Task: estimate the PET-OMat-S (machine-learned potential) result for Mn5Co2Ni5 in C2/m.
Answer: bulk modulus B 164 GPa

Q: What does r2SCAN give for tetragonal intermetallic HfNb₂Cu in P4/mmm?
A: The bulk modulus B is 151 GPa.

Q: What does EAM (force field) give for orthorhombic intermetallic Pt₃Al₅ in Cmmm (remark: doubtful: it relaxed to a cell whose proportions differ from the given one's by over 8%)?
A: The bulk modulus B is 166 GPa.

Task: estimate the PET-OMat-S (machine-learned potential) result for monoclinic barium calcium iron nitride (BaCaFeN₂) in C2/m.
Answer: bulk modulus B 50 GPa

Q: What does MACE-MPA-0 (machine-learned potential) give for orthorhombic LaTeO in Cmce?
A: The bulk modulus B is 63 GPa.

Q: What does PBEsol give for tetragonal intermetallic TiCoPtAl in I-4m2?
A: The bulk modulus B is 206 GPa.

Task: estimate the PET-OMat-S (machine-learned potential) result for orthorhombic intermetallic Ta₂Nb₂Ru₅ in Immm.
Answer: bulk modulus B 227 GPa

Task: estimate the r2SCAN result for trigonal LaNiO₆Br in P312 (lattice parameters set to LaNiO₆I values).
Answer: bulk modulus B 105 GPa

Q: What does r2SCAN give for tetragonal tungsten silicide (WSi) in P4/nmm?
A: The bulk modulus B is 256 GPa.

Q: What does HSE06 give for hexagonal intermetallic YRu₂Cu₃ in P6/mmm?
A: The bulk modulus B is 149 GPa.

Task: estimate the r2SCAN result for trigonal Ga₄AlBAs₆ in P3m1 (lattice parameters set to Ga₄AlBP₆ values).
Answer: bulk modulus B 130 GPa

Task: estimate the EAM (force field) result for orthorhombic intermetallic Mo₄Al₃ in Fmmm (remark: doubtful: it relaxed to a cell whose proportions differ from the given one's by over 8%).
Answer: bulk modulus B 107 GPa

Task: estimate the PET-OMat-S (machine-learned potential) result for D022 Pd₃In.
Answer: bulk modulus B 140 GPa

Q: What does PET-OMat-S (machine-learned potential) give for hexagonal intermetallic Rh₃Ni in P6₃/mmc?
A: The bulk modulus B is 225 GPa.

Task: estimate the MACE-MPA-0 (machine-learned potential) result for monoclinic La₄AlSiNO₈ in P2₁/c.
Answer: bulk modulus B 117 GPa

Q: What does SevenNet-0 (machine-learned potential) give for hexagonal intermetallic Ti₂Sn in P6₃/mmc?
A: The bulk modulus B is 112 GPa.